| formula | symmetry | theory | result |
|---|---|---|---|
| orthorhombic Mg₂ZnBi₂ | Ibam, no. 72 | hybrid DFT (HSE06) | computed Eg (with SOC) 0.00 eV |
| triclinic NaMn(CO₃)₂ | P1̄, no. 2 | r2SCAN+U | electron density-of-states effective mass 19 m_e; Nc at 300 K 2.1e+21 per cm³; energy separation to the next conduction band of the same spin 2.06 eV; hole effective mass 24 m_e; density of states effective mass of holes 21 m_e; valence-band effective DOS at 300 K 2.4e+21 per cm³ |